Simulation summary

r2SCAN meta-GGA gives the (B_Ga–Mn_Ga) defect complex in Ga1 N1 (charge 0, C1 symmetry, local vibrational mode: the 7th highest of 9, in a phonon gap) (remark: its lab check passed, but had no case like this) a ¹¹B→¹⁰B isotope shift of the harmonic frequency for the defect's B atom of 2.7 cm⁻¹.
r2SCAN meta-GGA gives the (B_Al–O_N) defect complex in Al1 N1 (charge 0, Cs symmetry, local vibrational mode: the only one, mostly of atoms other than the defect's B and O, in a phonon gap) (remark: its lab check passed, but had no case like this) a ¹¹B→¹⁰B isotope shift of the harmonic frequency for the defect's B atom of 1.5 cm⁻¹.
r2SCAN meta-GGA predicts that N on O's site in rhombohedral LaAlO3 in R-3c (charge +3, C1 symmetry, local vibrational mode: the 2nd highest of 3 found about its light atoms) (remark: its lab check passed, but had no case like this) has a harmonic wavenumber shift Δν for ¹⁵N-for-¹⁴N substitution at the defect's nitrogen atom of -5.9 cm⁻¹ and a Δω_harm (¹⁶O → ¹⁸O at a nearby O site) of -28.5 cm⁻¹.
r2SCAN meta-GGA predicts that Ga on Mg's site next to interstitial H in MgO in Fm-3m (charge 0, C3v symmetry, local vibrational mode: the 2nd highest of 2, a bend or wag of H across its bond to Ga, 2-fold degenerate) has a H→D isotope shift of the defect's harmonic vibrational frequency of -292.1 cm⁻¹ and a ν(H)/ν(D) (harmonic, H → D at the defect) of 1.337.
r2SCAN meta-GGA gives the (Si_Zr–Ta_Zr) defect complex in monoclinic ZrO2 in P2_1/c (charge +1, C1 symmetry, local vibrational mode: the 2nd highest of 2, mainly a stretch of O-Si) (remark: its lab check passed, but had no case like this) a ²⁸Si→³⁰Si isotope shift of the harmonic frequency for the defect's Si atom of -7.4 cm⁻¹ and a change in harmonic vibrational frequency on ¹⁸O labelling of one ¹⁶O lying 1.65 Å from the Si of the defect of -28.7 cm⁻¹.
r2SCAN meta-GGA predicts that the (V_S–H_i) defect complex in zinc blende ZnS (charge +1, C2v symmetry, local vibrational mode: the highest of 3, an asymmetric Zn-H-Zn stretch) (remark: rough, as the stretch pulls hard on its neighbours) has a H→D isotope shift of the defect's harmonic vibrational frequency of -335.1 cm⁻¹ and a ν(H)/ν(D) (harmonic, H → D at the defect) of 1.410.
r2SCAN meta-GGA gives the (H_i–H_i) defect complex in CuAu-type In0.5Ga0.5As (In and Ga in alternate (001) planes (the real alloy is mostly random), charge 0, Cs symmetry, local vibrational mode: the 4th highest of 4, mainly a rattling of the whole H2 molecule) a change in harmonic vibrational wavenumber upon substituting deuterium for both hydrogen atoms in the defect of -173.1 cm⁻¹ and a harmonic isotopic frequency ratio ω_H/ω_D (D substituted at both H sites of the defect) of 1.399.
r2SCAN meta-GGA predicts that the (H_i–H_i) defect complex in cubic Y2O3 in Ia-3 (charge 0, C1 symmetry, local vibrational mode: the highest of 6, mainly a stretch of O-H) (remark: the structure may be metastable in r2SCAN) has a change in harmonic vibrational wavenumber upon substituting deuterium for both hydrogen atoms in the defect of -928.1 cm⁻¹, a harmonic isotopic frequency ratio ω_H/ω_D (D substituted at both H sites of the defect) of 1.373 and a change in harmonic vibrational frequency on ¹⁸O labelling of one ¹⁶O lying 0.98 Å from the H of the defect of -11.2 cm⁻¹.
r2SCAN meta-GGA predicts that the (Al_Ge–H_i) defect complex in α-quartz GeO2 (charge 0, C1 symmetry, local vibrational mode: the 2nd highest of 6, a bend or wag of H across its bond to O) has a change in harmonic vibrational frequency on ¹⁸O labelling of one ¹⁶O lying 0.98 Å from the H of the defect of -5.2 cm⁻¹.
r2SCAN meta-GGA predicts that the (N_As–V_As) defect complex in As1 Ga1 (charge +1, C1 symmetry, local vibrational mode: the highest of 3, mainly a stretch of Ga-N) (remark: the cell may be too small) has a harmonic wavenumber shift Δν for ¹⁵N-for-¹⁴N substitution at the defect's nitrogen atom of -16.1 cm⁻¹.
r2SCAN meta-GGA predicts that the (B_Si–P_Si) defect complex in 3C-SiC in F-43m (3C polytype, charge 0, Cs symmetry, local vibrational mode: the 3rd highest of 4, in a phonon gap) (remark: its lab check passed, but had no case like this) has a ¹¹B→¹⁰B isotope shift of the harmonic frequency for the defect's B atom of 6.5 cm⁻¹.
r2SCAN meta-GGA predicts that Ti on Mo's site next to interstitial H in 2H-MoS2 in P63/mmc (2H polytype, at the measured lattice, charge -1, Cs symmetry, local vibrational mode: the 2nd highest of 3, a bend or wag of H across its bond to S) (remark: the structure may be metastable in r2SCAN) has a vibrational isotope shift Δν in the harmonic approximation with one S lying 1.35 Å from the defect's H changed from ³²S to ³⁴S of -3.0 cm⁻¹.
r2SCAN meta-GGA gives C on O's site in rutile SnO2 in P42/mnm (charge -1, C2v symmetry, local vibrational mode: the only one, mainly a stretch of Sn-C) (remark: its lab check passed, but had no case like this) a change in harmonic wavenumber when the defect's carbon-12 atom is replaced by carbon-13 of -31.8 cm⁻¹.
r2SCAN meta-GGA gives the (Al_La–Y_La) defect complex in A-type La2O3 (charge 0, C1 but nearly Cs symmetry, local vibrational mode: the highest of 4, mainly a stretch of O-Al) (remark: its lab check passed, but had no case like this) a change in harmonic vibrational frequency on ¹⁸O labelling of one ¹⁶O lying 1.78 Å from the Al of the defect of -6.8 cm⁻¹.
r2SCAN meta-GGA gives the (Ta_Hf–H_i) defect complex in o-HfO2 in Pca2_1 (charge -2, C1 symmetry, local vibrational mode: the 2nd highest of 3) a H→D isotope shift of the defect's harmonic vibrational frequency of -364.7 cm⁻¹ and a ν(H)/ν(D) (harmonic, H → D at the defect) of 1.377.
r2SCAN meta-GGA gives the (Be_Al–O_As) defect complex in Al1 As1 (charge 0, C3v symmetry, local vibrational mode: the 7th highest of 7, 2-fold degenerate, in a phonon gap) (remark: its lab check passed, but had no case like this) a harmonic ¹⁶O → ¹⁸O isotope shift for the defect O atom of -2.0 cm⁻¹.
r2SCAN meta-GGA predicts that Al on Si's site next to N on O's site in ZrSiO4 in I41/amd (charge +3, C1 symmetry, local vibrational mode: the only one, mainly a stretch of O-N) (remark: its lab check passed, but had no case like this) has a harmonic wavenumber shift Δν for ¹⁵N-for-¹⁴N substitution at the defect's nitrogen atom of -32.9 cm⁻¹ and a change in harmonic vibrational frequency on ¹⁸O labelling of one ¹⁶O lying 1.16 Å from the N of the defect of -46.7 cm⁻¹.
r2SCAN meta-GGA gives Mg on In's site next to P on In's site in zinc-blende InP in F-43m (charge +1, Cs symmetry, local vibrational mode: the 3rd highest of 12 found about its light atoms) (remark: further local modes may be missing) a Δω_harm (²⁴Mg → ²⁶Mg at the defect Mg) of -6.7 cm⁻¹.
r2SCAN meta-GGA predicts that the (Ag_Zn–S_O) defect complex in O1 Zn1 (charge 0, nearly C3v symmetry, local vibrational mode: the 3rd highest of 3, in a phonon gap) (remark: its lab check passed, but had no case like this) has a harmonic frequency shift Δω for ³⁴S relative to ³²S at the defect's sulfur site of -7.5 cm⁻¹.
r2SCAN meta-GGA gives the (N_S–H_i) defect complex in tungstenite (WS2) in P6_3/mmc (2H polytype, at the measured lattice, charge 0, C3v symmetry, local vibrational mode: the highest of 4, mainly a stretch of N-H) a H→D isotope shift of the defect's harmonic vibrational frequency of -928.9 cm⁻¹, a ν(H)/ν(D) (harmonic, H → D at the defect) of 1.366 and a harmonic wavenumber shift Δν for ¹⁵N-for-¹⁴N substitution at the defect's nitrogen atom of -7.9 cm⁻¹.
r2SCAN meta-GGA predicts that the (O_P–H_i) defect complex in Ga1 P1 (charge +2, Cs symmetry, local vibrational mode: the 4th highest of 4, in a phonon gap) (remark: its lab check passed, but had no case like this) has a harmonic ¹⁶O → ¹⁸O isotope shift for the defect O atom of -10.5 cm⁻¹.
r2SCAN meta-GGA predicts that Be on B's site next to interstitial H in h-BN in P63/mmc (at the measured lattice, charge 0, Cs symmetry, local vibrational mode: the only one, mainly a stretch of N-H) has a H→D isotope shift of the defect's harmonic vibrational frequency of -892.0 cm⁻¹, a ν(H)/ν(D) (harmonic, H → D at the defect) of 1.370 and a Δω_harm (¹⁴N → ¹⁵N at an N site 1.03 Å from the defect H) of -6.8 cm⁻¹.
r2SCAN meta-GGA gives the (N_O–H_i) defect complex in cuprite (Cu2O) (charge 0, Cs symmetry, local vibrational mode: the 3rd highest of 5, a bend or wag of H across its bond to N) (remark: the structure may be metastable in r2SCAN) a harmonic wavenumber shift Δν for ¹⁵N-for-¹⁴N substitution at the defect's nitrogen atom of -8.7 cm⁻¹.
r2SCAN meta-GGA predicts that the (V_O–H_i) defect complex in cubic Sc2O3 in Ia-3 (charge +1, C1 symmetry, local vibrational mode: the highest of 3) (remark: the H fills the vacancy) has a H→D isotope shift of the defect's harmonic vibrational frequency of -322.8 cm⁻¹ and a ν(H)/ν(D) (harmonic, H → D at the defect) of 1.390.
r2SCAN meta-GGA predicts that the (C_O–Zr_Al) defect complex in corundum (Al2O3) (charge +1, C1 symmetry, local vibrational mode: the only one) (remark: its lab check passed, but had no case like this; may lie within the host's longitudinal optical band) has a change in harmonic wavenumber when the defect's carbon-12 atom is replaced by carbon-13 of -15.3 cm⁻¹.
r2SCAN meta-GGA predicts that N on O's site next to Ti on In's site in bixbyite In2O3 in Ia-3 (charge 0, C1 symmetry, local vibrational mode: the highest of 3, mainly a stretch of Ti-N) (remark: its lab check passed, but had no case like this; the structure may be metastable in r2SCAN) has a harmonic wavenumber shift Δν for ¹⁵N-for-¹⁴N substitution at the defect's nitrogen atom of -19.4 cm⁻¹ and an isotope shift of the harmonic wavenumber for ⁴⁶Ti in place of ⁴⁸Ti at a Ti 1.85 Å from the defect's N of 1.5 cm⁻¹.
r2SCAN meta-GGA predicts that the (O_Se–V_Se) defect complex in 2H-WSe2 (2H polytype, at the measured lattice, charge -1, Cs but nearly C3v symmetry, local vibrational mode: the highest of 3) has a harmonic ¹⁶O → ¹⁸O isotope shift for the defect O atom of -29.9 cm⁻¹.
r2SCAN meta-GGA gives the (C_As–C_As) defect complex in cubic BAs (charge 0, Cs symmetry, local vibrational mode: the 5th highest of 12 found about its light atoms, mainly a stretch of B-C, in a phonon gap) (remark: its lab check passed, but had no case like this; the structure may be metastable in r2SCAN; a nearby empty level may soften the modes too much; further local modes may be missing) a harmonic isotopic shift Δν of the doubly labelled ¹³C₂ defect relative to the ¹²C₂ defect of -2.8 cm⁻¹ and a harmonic isotope shift for ¹¹B → ¹⁰B at a B atom 1.81 Å from the defect's C of 18.4 cm⁻¹.
r2SCAN meta-GGA gives the O_Sb defect in Ga1 Sb1 (charge +1, C3v symmetry, local vibrational mode: the 2nd highest of 3) a harmonic ¹⁶O → ¹⁸O isotope shift for the defect O atom of -9.6 cm⁻¹.
r2SCAN meta-GGA gives the (V_Zn–H_i) defect complex in Te1 Zn1 (charge -1, C3v symmetry, local vibrational mode: the 2nd highest of 2, a bend or wag of H across its bond to Te, 2-fold degenerate) a H→D isotope shift of the defect's harmonic vibrational frequency of -106.8 cm⁻¹ and a ν(H)/ν(D) (harmonic, H → D at the defect) of 1.382.